Simulation summary

1. am-InGaZnO4, O atom (neighbours Ga at 1.90 Å (which has 4 O), Zn at 1.92 Å (4 O), Zn at 1.96 Å (4 O), In at 2.62 Å (5 O); 2.5 Å from the defect) at interstitial H (charge -1; as H on metal; nearest metals Zn at 1.7 Å, Ga at 1.7 Å, Zn at 2.7 Å, Ga at 3.2 Å and Ga at 3.2 Å): LAK on r²SCAN geometries (remark: such values missed their lab check; a learned potential made the glass; usually not the lowest form at this charge; the sign means little, as η is near 1) C_Q(¹⁷O) 2.54 MHz, asymmetry parameter η of the electric field gradient tensor 0.96
2. amorphous multicomponent oxide with In, Ga and Zn cations in a mole ratio of 1:1:2, O atom (bonded to 1 In and 2 Zn; 3.13 Å from the defect) at interstitial H (charge -1; as H on metal; nearest metals Zn at 1.7 Å, Zn at 1.7 Å, Zn at 2.7 Å, In at 2.9 Å and Zn at 3.0 Å): LAK on r²SCAN geometries (remark: such values missed their lab check; a learned potential made the glass; usually not the lowest form at this charge) C_Q(¹⁷O) 4.54 MHz
3. am-Ga2O3, O atom (bonded to 4 Ga at 1.83 to 2.13 Å), quenched structure 2, no defects: LAK on r²SCAN geometries (remark: such values missed their lab check; a learned potential made the glass) C_Q(¹⁷O) -3.08 MHz
4. amorphous Ga-Zn oxide (Ga:Zn = 2:1), O atom (bonded to 3 Ga at 1.78 to 1.93 Å), defect-free, quenched sample 1: LAK on r²SCAN geometries (remark: such values missed their lab check; a learned potential made the glass) C_Q(¹⁷O) 4.86 MHz
5. a-In-Ga-O (cation ratio In:Ga = 1:2), O atom (bonded to 1 In and 2 Ga; 3.05 Å from the defect) at an O vacancy (charge +2; the missing O was bonded to 2 In and 1 Ga; nearest metals Ga at 2.1 Å, In at 2.4 Å, In at 2.7 Å, Ga at 3.0 Å and Ga at 3.4 Å): r2SCAN (remark: such values missed their lab check; a learned potential made the glass) C_Q(¹⁷O) 6.12 MHz, asymmetry parameter η of the electric field gradient tensor 0.81
6. amorphous In-Ga-Zn oxide (In:Ga:Zn = 3:1:1), O atom (bonded to 2 In and 1 Ga; 3.28 Å from the defect) at an O vacancy holding one H (charge -1; as H on metal; the missing O was bonded to 2 In and 2 Zn; nearest metals Ga at 1.6 Å, In at 1.6 Å, Zn at 2.1 Å, Ga at 3.2 Å and Zn at 3.4 Å): HSE06 on r²SCAN geometries (remark: such values missed their lab check; a learned potential made the glass; it may ionize in a larger cell; metals trap two of the electrons, and in HSE06 such forms are almost never as stable as charge +1) C_Q(¹⁷O) 2.27 MHz
7. amorphous multicomponent oxide with In, Ga and Zn cations in a mole ratio of 4:1:1, O atom (bonded to 2 In and 2 Ga at 1.91 to 2.40 Å), quenched structure 3, no defects: LAK on r²SCAN geometries (remark: such values missed their lab check; a learned potential made the glass) C_Q(¹⁷O) 2.40 MHz
8. amorphous In-Ga-Zn oxide (In:Ga:Zn = 5:1:6), O atom (bonded to 2 In and 2 Zn at 1.92 to 2.26 Å), defect-free, quenched sample 4: r²SCAN with semicore states (remark: such values missed their lab check; a learned potential made the glass; the sign means little, as η is near 1) C_Q(¹⁷O) -2.00 MHz
9. a-In-Zn-O (cation ratio In:Zn = 1:3), O atom (neighbours Zn at 1.99 Å (which has 4 O), Zn at 2.01 Å (4 O), Zn at 2.03 Å (3 O), Zn at 2.04 Å (4 O); 3.33 Å from the defect) at an O vacancy holding two H (charge 0; as two H on metals; the missing O was bonded to 2 In and 2 Zn; nearest metals Zn at 1.9 Å, Zn at 2.3 Å, In at 2.4 Å, In at 2.6 Å and Zn at 2.7 Å): HSE06 on r²SCAN geometries (remark: such values missed their lab check; a learned potential made the glass; includes a lasting rearrangement of the glass) C_Q(¹⁷O) 4.17 MHz, asymmetry parameter η of the electric field gradient tensor 0.55
10. amorphous In-Ga-Zn oxide (In:Ga:Zn = 10:1:1), O atom (bonded to 3 In and 1 Ga; 3.67 Å from the defect) at interstitial H (charge -1; as a hydroxyl; nearest metals Ga at 2.4 Å, In at 2.4 Å, Zn at 2.6 Å, In at 2.8 Å and In at 3.1 Å): LAK on r²SCAN geometries (remark: such values missed their lab check; a learned potential made the glass; metals trap two of the electrons, and in HSE06 such forms are almost never as stable as charge +1; includes a lasting rearrangement of the glass) C_Q(¹⁷O) -1.80 MHz
11. amorphous multicomponent oxide with In, Ga and Zn cations in a mole ratio of 1:3:2, O atom (bonded to 1 In and 3 Zn; 3.32 Å from the defect) at interstitial H (charge -1; as a hydroxyl; nearest metals Ga at 2.4 Å, Ga at 2.5 Å, Zn at 2.6 Å, Zn at 2.7 Å and In at 2.8 Å): r2SCAN (remark: such values missed their lab check; a learned potential made the glass; metals trap two of the electrons, and in HSE06 such forms are almost never as stable as charge +1) C_Q(¹⁷O) 2.88 MHz, asymmetry parameter η of the electric field gradient tensor 0.53
12. amorphous multicomponent oxide with In, Ga and Zn cations in a mole ratio of 2:1:2, O atom (bonded to 2 In and 2 Zn; to 1 In and 2 Zn without the defect; 3.60 Å from the defect) at interstitial H (charge -1; as H on metal; nearest metals Zn at 1.6 Å, Zn at 1.7 Å, Ga at 2.8 Å, Zn at 3.3 Å and Ga at 3.3 Å): r2SCAN (remark: such values missed their lab check; a learned potential made the glass; usually not the lowest form at this charge; the sign means little, as η is near 1) C_Q(¹⁷O) 3.28 MHz, asymmetry parameter η of the electric field gradient tensor 0.91
13. amorphous multicomponent oxide with In, Ga and Zn cations in a mole ratio of 4:2:3, O atom (bonded to 4 Zn; 3.41 Å from the defect) at an O vacancy (charge +2; the missing O was bonded to 1 In, 2 Ga and 1 Zn; nearest metals In at 2.2 Å, Ga at 2.2 Å, Ga at 2.4 Å, Zn at 3.1 Å and Ga at 3.2 Å): LAK on r²SCAN geometries (remark: such values missed their lab check; a learned potential made the glass; the structure isn't a minimum in HSE06) C_Q(¹⁷O) -2.11 MHz
14. amorphous In-Ga-Zn oxide (In:Ga:Zn = 1:1:4), O atom (bonded to 2 In and 1 Zn; 1.81 Å from the defect) at interstitial H (charge +1; as a hydroxyl; nearest metals In at 2.5 Å, Zn at 2.5 Å, Zn at 2.5 Å, Zn at 2.7 Å and In at 2.8 Å): r2SCAN (remark: such values missed their lab check; a learned potential made the glass; includes a lasting rearrangement of the glass) C_Q(¹⁷O) 3.40 MHz, asymmetry parameter η of the electric field gradient tensor 0.52
15. amorphous In-Ga-Zn oxide (In:Ga:Zn = 2:1:1), O atom (bonded to 4 In; 2.79 Å from the defect) at interstitial H (charge -1; as H on metal; nearest metals In at 1.7 Å, Zn at 2.3 Å, Ga at 3.0 Å, In at 3.4 Å and In at 3.4 Å): HSE06 on r²SCAN geometries (remark: such values missed their lab check; a learned potential made the glass; usually not the lowest form at this charge) C_Q(¹⁷O) -2.01 MHz
16. amorphous multicomponent oxide with In, Ga and Zn cations in a mole ratio of 1:3:6, O atom (bonded to 1 In, 1 Ga and 2 Zn; 2.99 Å from the defect) at interstitial H (charge -1; as H on metal; nearest metals Ga at 1.6 Å, Zn at 2.1 Å, In at 2.7 Å, Zn at 3.2 Å and Ga at 3.3 Å): LAK on r²SCAN geometries (remark: such values missed their lab check; a learned potential made the glass; usually not the lowest form at this charge; includes a lasting rearrangement of the glass) C_Q(¹⁷O) -3.26 MHz
17. amorphous multicomponent oxide with In, Ga and Zn cations in a mole ratio of 2:2:1, O atom (bonded to 2 In and 1 Ga at 1.82 to 2.15 Å), quenched structure 7, no defects: r²SCAN with semicore states (remark: such values missed their lab check; a learned potential made the glass; the sign means little, as η is near 1) C_Q(¹⁷O) 4.17 MHz
18. a-In-Ga-O (cation ratio In:Ga = 1:1), O atom (bonded to 3 In and 1 Ga; 2.72 Å from the defect) at an O vacancy (charge +2; the missing O was bonded to 3 In and 1 Ga; nearest metals Ga at 2.0 Å, In at 2.3 Å, In at 2.5 Å, In at 2.7 Å and In at 3.3 Å): LAK on r²SCAN geometries (remark: such values missed their lab check; a learned potential made the glass) C_Q(¹⁷O) 1.50 MHz
19. amorphous multicomponent oxide with In, Ga and Zn cations in a mole ratio of 1:2:1, O atom (bonded to 1 In and 2 Ga at 1.85 to 2.23 Å) (the higher in coupling of 2 such), quenched structure 1, no defects: r²SCAN with semicore states (remark: such values missed their lab check; a learned potential made the glass) C_Q(¹⁷O) 4.84 MHz
20. a-In-Zn-O (cation ratio In:Zn = 2:1), O atom (bonded to 3 In at 2.05 to 2.34 Å), quenched structure 1, no defects: LAK on r²SCAN geometries (remark: such values missed their lab check; a learned potential made the glass) C_Q(¹⁷O) -3.94 MHz
21. a-In-Zn-O (cation ratio In:Zn = 1:1), O atom (bonded to 2 In and 2 Zn; 2.80 Å from the defect) at an O vacancy (charge 0; the missing O was bonded to 1 In and 3 Zn; nearest metals Zn at 1.4 Å, Zn at 1.8 Å, Zn at 1.9 Å, In at 2.3 Å and Zn at 3.0 Å): r2SCAN (remark: such values missed their lab check; a learned potential made the glass) C_Q(¹⁷O) 2.65 MHz, asymmetry parameter η of the electric field gradient tensor 0.59
22. amorphous In-Ga-Zn oxide (In:Ga:Zn = 2:3:1), O atom (bonded to 1 In, 1 Ga and 1 Zn at 1.83 to 2.12 Å), defect-free, quenched sample 2: r²SCAN with semicore states (remark: such values missed their lab check; a learned potential made the glass) C_Q(¹⁷O) 4.73 MHz
23. amorphous multicomponent oxide with In, Ga and Zn cations in a mole ratio of 3:1:2, O atom (bonded to 1 In and 3 Zn at 1.87 to 2.25 Å), quenched structure 5, no defects: r2SCAN (remark: such values missed their lab check; a learned potential made the glass) C_Q(¹⁷O) 1.75 MHz, asymmetry parameter η of the electric field gradient tensor 0.34
24. amorphous In-Zn oxide (In:Zn = 1:2), O atom (bonded to 1 In and 3 Zn; 3.56 Å from the defect) at interstitial H (charge +1; as a hydroxyl; nearest metals Zn at 2.4 Å, Zn at 2.6 Å, Zn at 2.6 Å, In at 2.7 Å and In at 2.8 Å): HSE06 on r²SCAN geometries (remark: such values missed their lab check; a learned potential made the glass) C_Q(¹⁷O) 2.14 MHz